Computed values

amorphous SiO2 with 4.1 OH/nm², reaction [C2F3O2]* + HfCl4 → Cl* + [C2F3O2]HfCl3 at a full inhibitor layer of CF3COOH (bound by CF3COOH + OH* → C2O2F3* + H2O; 3.4 per nm²), less one molecule per cell,, 1.45 nm² cell, gas at 10 Pa by transition-state theory on ωB97M-V//r2SCAN+rVV10 (remark: not checked against measurements; one patch of a glass that a learned potential made; the slab has a lower form; with estimated vibrations) -> log10[k(250 °C)/s⁻¹] for the adsorbed precursor state reacting -0.4
V_O near the Si4O5N2/Si(001) interface, 0.3 Å into the amorphous Si4O5N2 from interface 1, total charge 0, reaction: Si-Si + HCl → Si-Cl + H-Si by r2SCAN + transition-state theory with a kT/h prefactor (remark: one path at one site in one model; not checked against measurements) -> log10 of the forward rate constant (s⁻¹) from the ZPE-corrected barrier at 125 °C -6.5, log10 of the forward rate constant (s⁻¹) from the ZPE-corrected barrier at 400 °C 1.7, common logarithm of the zero-point-corrected back-reaction rate in s⁻¹ at 125 °C -5.5, common logarithm of the zero-point-corrected back-reaction rate in s⁻¹ at 400 °C 2.3
diamond cubic Si (Fd-3m), O-C pair (O(i)–C(i)), charge +1, Cs symmetry by r²SCAN -> average C–Si bond length (3 bonds of the defect C, 64-site supercell, single k-point) 1.801 Å, average O–Si bond length (2 bonds of the defect O, 64-site supercell, single k-point) 1.764 Å, total spin magnetic moment 1 Bohr magnetons
CNC(CH3)NC(a) → CH3CNC(a) + CN(a) on the ruthenium (0001) surface by harmonic transition-state theory on r2SCAN+rVV10//rev-vdW-DF2 (remark: the same calculation in rev-vdW-DF2 missed its lab check on barriers) -> log10(k_f/s⁻¹) at 200 °C -0.6, log10(k_f/s⁻¹) at 300 °C 1.7, log10(k_f/s⁻¹) at 400 °C 3.3, log10 of the backward rate constant in site⁻¹ s⁻¹ at 300 °C and unit coverages 2.9